Calculated properties

clean (0001) surface of ruthenium, C atom (in C8H10O2Ru; bonded to 3 C and Ru; one of 2 alike) of the adsorbed product of the step Ru(dmbd)(CO)3 → Ru(dmbd)(CO)2* + CO* (dmbd = 2,3-dimethylbutadiene), θ = 0.99 nm⁻² | r2SCAN on r2SCAN+rVV10 geometries (remark: the product may have lower forms) | Bader effective charge of carbon in the ground state -0.09 e | spread of the C 1s initial-state shifts across like atoms (highest minus lowest) 0.10 eV